Task: estimate the r²SCAN+rVV10 result for TiCl4 on non-hydrogen-terminated diamond(100)(2×1) with symmetric dimer rows (coverage 0.99 per nm², intact) (remark: partly dissociated, with a bond stretched by over 18%).
Answer: deformation energy of the surface 1.72 eV, deformation energy of the adsorbate 4.13 eV, interaction energy of the deformed adsorbate and surface -7.66 eV, nonlocal dispersion term of the adsorption energy -0.67 eV, zero-point energy change on adsorption 0.04 eV and highest harmonic wavenumber of the adsorbate 421 cm-1

Q: What does r²SCAN+rVV10 give for the etch step (*Si)(*SiH)2SiH + HBr(g) → (*SiH)2SiHBr + *SiH (HBr breaking the Si-Si back bond) on H-Si(110) surface with each top Si atom singly terminated (1.25 nm² cell)?
A: The change in the cell's outward dipole (at the transition state, from the surface before the step) is -0.32 e Å, the Hirshfeld charge of the reacting Br atom (at the transition state) is -0.11 e, the Hirshfeld charge of the reacting H atom (at the transition state) is -0.02 e and the change in the cell's outward dipole (with the products adsorbed, from the surface before the step) is -0.13 e Å.